With HISS, we obtain for GaIn2P2Sb [I-4m2] a calculated band gap of 1.09 eV.
Calculations on a (110)-oriented Mo2PtTi3 surface [P4/mmm] (6.7 Å film) with hybrid DFT (HSE06) yield a density of states within about 0.2 eV of the Fermi level of 0.797 states/eV per atom.
Calculations on ordered Hg0.4Zn0.6S0.8Se0.2 [I-4m2] with PET-OMat-S (machine-learned potential) yield a lowest optical phonon at the zone centre (negative if imaginary) of 28.69 cm⁻¹.
With B3LYP, we obtain for FeO3Rb3 [C2/m] a calculated widest gap near the Fermi level of 3.576 eV, a calculated gap between filled and empty levels of 3.576 eV and a largest spin moment on one atom of 3.789 μB.
With DFT (r2SCAN), we obtain for a (001)-oriented film of In2Zr (about 14 Å thick, with Al for the outermost In) a work function of 3.94 eV.
Calculations on a (110)-oriented CuGa2Pd3 surface [P4/mmm] (6.6 Å film) with TM yield a work function of 4.82 eV.
Calculations on Ta substituting for Ti (14-fold site) in Ti3NbMn4 [Pmmm] (1 in 12) with DFT-PBEsol yield a substitution energy of -0.05 eV.
Calculations on a (001)-oriented RhSiTa surface [Pnma] (10.9 Å film) with DFT (r2SCAN) yield a density of states within about 0.2 eV of the Fermi level of 0.571 states/eV per atom.
Calculations on a (100)-oriented I3K2Na surface [Immm] (9.5 Å film) with SCAN+rVV10 (remark: doubtful: it includes the strain energy of another functional's geometry) yield a surface energy of 0.26 J/m2.
Calculations on a (100)-oriented AsCaGeRu2 surface [I4mm] (6.3 Å film) with DFT-PBEsol yield a surface energy of 1.82 J/m2.
With DFT (r2SCAN), we obtain for Ca2MgO8V2 [R-3m] (remark: doubtful) a hole mass (harmonic mean over directions) of 1.829 m_e.
With hybrid DFT (HSE06), we obtain for a (101)-oriented Co5ScZr4 surface [P4/mmm] (9.2 Å film) a calculated band gap of 0.00 eV.